At the r²SCAN+rVV10//rev-vdW-DF2 level, atomic I adsorbed on Si-terminated tetragonal MoSi2(112) precovered with 3.6 (Cp) per nm² (1.65 nm² of surface per periodic cell) (remark: the same calculation in rev-vdW-DF2 missed its lab check on clean surfaces; the search may have missed a lower arrangement of the layer) shows an adsorption energy (negative if bound) of -2.16 eV. According to optB88-vdW//rev-vdW-DF2, the reaction SiN(CH3)2* + H* → HN(CH3)2* + Si* on Sc/Si-terminated ScSi(010) (axes c < a < b) (remark: the same calculation in rev-vdW-DF2 missed its lab check; a lower path, on which other bonds change too, may exist) has an activation barrier from the separately adsorbed reactants of 1.95 eV. At the r²SCAN+rVV10 level, an unsupported 6-cation-layer (010) slab cleaved from ferroelectric o-Hf₀.₅Zr₀.₅O₂ (Pca21) (polar axis c, Hf and Zr in alternate planes, 2×1 cell, bare, doped with 2 N for O and 1 O vacancy per 53 Å² cell, dopants in the outermost cation layer) (remark: not checked against measurements) shows a mean change on doping in the bond vectors of cation layer 1 (counted from the face near the dopants) of 0.52 Å, a mean change on doping in the bond vectors of cation layer 2 (counted from the face near the dopants) of 0.37 Å, a mean change on doping in the bond vectors of cation layer 3 (counted from the face near the dopants) of 0.42 Å, a mean change on doping in the bond vectors of cation layer 4 (counted from the face near the dopants) of 0.26 Å, a mean change on doping in the bond vectors of cation layer 5 (counted from the face near the dopants) of 0.08 Å and a mean change on doping in the bond vectors of cation layer 6 (counted from the face near the dopants) of 0.03 Å. At the r²SCAN level, Ca on Hf's site next to F on O's site in monoclinic HfO2 [P21/c] (charge -1, on the O site with 3 Hf at 2.04 to 2.14 Å) (remark: such values missed their lab check, which had only other elements; the frozen core may make Hf's shifts 10 to 20% too large) shows an initial-state Hf 4f binding-energy shift from the perfect crystal (one atom 2.7 Å from the defect's centre) of 0.02 eV, an initial-state Hf 4f binding-energy shift from the perfect crystal (one atom 3.1 Å from the defect's centre) of 0.08 eV, an initial-state Hf 4f binding-energy shift from the perfect crystal (one atom 3.3 Å from the defect's centre) of -0.42 eV and an initial-state Hf 4f binding-energy shift from the perfect crystal (one atom 3.4 Å from the defect's centre) of -0.41 eV.